Computed values

bare NiAl(110), ordered monolayer of the alkyne C8H6 (R-C≡CH → RCC* + ½ H2, R = phenyl), 3.46 molecules per nm², 2 per cell / rev-vdW-DF2 (remark: this kind of calculation missed its lab check; such tilts were far too large) / average tail tilt angle from the surface normal 24.5 deg
bare RuO2(110) surface, ordered monolayer of the thiol C4H10S (R-SH → RS* + H*, R = butyl, H* on a surface anion), 3.4 molecules per nm², 2 per cell / rev-vdW-DF2 (remark: this kind of calculation missed its lab check; r2SCAN+rVV10's magnetism here may be an artefact; such tilts were far too large; without spin, though the layer may be magnetic) / average tail tilt angle from the surface normal 52 deg